Calculated properties

Q: What does DFT (r2SCAN) give for Zr₂SiN₄ [Pnma]?
A: The volume is 12 Å³ per atom.

Task: estimate the DFT (r2SCAN) result for Ho₄Ga₂AlSi₂ [C2/m].
Answer: volume 21 Å³ per atom

Q: What does r2SCAN+U give for BaCo2GeO6 [R-3c]?
A: The volume is 13 Å³ per atom.

Q: What does DFT (r2SCAN) give for La3InO6 [R-3]?
A: The volume is 17 Å³ per atom.

Task: estimate the DFT (r2SCAN) result for GaVO₄ [I-4].
Answer: volume 19 Å³ per atom

Q: What does DFT (r2SCAN) give for Mn₄Co₈Ge₃P [Pm-3m]?
A: The volume is 11 Å³ per atom.

Task: estimate the DFT (r2SCAN) result for K₂Nb₃SbO₁₁ [P1].
Answer: volume 13 Å³ per atom

Task: estimate the DFT (r2SCAN) result for MnNiAl2 [P4/mmm].
Answer: volume 13 Å³ per atom

Task: estimate the DFT (r2SCAN) result for TaFe₅C [P4/mmm].
Answer: volume 12 Å³ per atom

Q: What does r2SCAN+U give for Cu₂Zn₂MnSnO₆ [Pm]?
A: The volume is 13 Å³ per atom.

Q: What does hybrid DFT (HSE06) give for Be₂PN₃ [Cmc2₁]?
A: The volume is 8 Å³ per atom.

Q: What does DFT (r2SCAN) give for SrIr₅Ge₃ [P2₁/m]?
A: The volume is 16 Å³ per atom.

Q: What does DFT (r2SCAN) give for ScTiMn3Fe [C2/m]?
A: The volume is 15 Å³ per atom.

Task: estimate the r2SCAN+rVV10 result for K₂GeO₂S [Cmcm].
Answer: volume 18 Å³ per atom

Q: What does DFT (r2SCAN) give for MoRe₃C₂ [P-6m2]?
A: The volume is 12 Å³ per atom.

Q: What does DFT-PBEsol give for YNb₃C₃ [Cm]?
A: The volume is 13 Å³ per atom.

Task: estimate the r2SCAN+rVV10 result for Tl₂Sb₂S [R-3m].
Answer: volume 31 Å³ per atom

Task: estimate the hybrid DFT (HSE06) result for Li₄Mn₃Sn₂O₉ [P6₃cm].
Answer: volume 11 Å³ per atom

Q: What does r2SCAN+rVV10 give for NiBSb₂ [Cmcm]?
A: The volume is 18 Å³ per atom.

Q: What does DFT (r2SCAN) give for Ti₂GaGe₂ [P4/mbm]?
A: The volume is 16 Å³ per atom.

Task: estimate the DFT (r2SCAN) result for HfNbSi₂ [Pmc2₁].
Answer: volume 16 Å³ per atom

Q: What does DFT (r2SCAN) give for Ag₂MgSiS₄ [I-42m]?
A: The volume is 22 Å³ per atom.

Q: What does DFT (r2SCAN) give for La₂AlCr₂N₅ [P-1]?
A: The volume is 13 Å³ per atom.

Task: estimate the DFT (r2SCAN) result for Ag₂AlBO₄ [P-42m].
Answer: volume 11 Å³ per atom

Q: What does DFT (r2SCAN) give for FeIr₂Cu [R-3m]?
A: The volume is 13 Å³ per atom.

Task: estimate the DFT (r2SCAN) result for Pd₂HfO₆ [P-31m].
Answer: volume 11 Å³ per atom

Q: What does DFT (r2SCAN) give for AuBO₂ [P2₁/c]?
A: The volume is 13 Å³ per atom.

Q: What does DFT (r2SCAN) give for MgCuAl₄ [Cmcm]?
A: The volume is 17 Å³ per atom.

Task: estimate the r2SCAN+rVV10 result for Mn₂Rh₂S₅ [C2/m].
Answer: volume 17 Å³ per atom

Q: What does r2SCAN+rVV10 give for Ba₂(AsO₄)F [C2/m]?
A: The volume is 16 Å³ per atom.

Task: estimate the r2SCAN+rVV10 result for Si₂Sb₃ [P-1].
Answer: volume 27 Å³ per atom

Task: estimate the DFT (r2SCAN) result for In₅B₆ [C2/m].
Answer: volume 17 Å³ per atom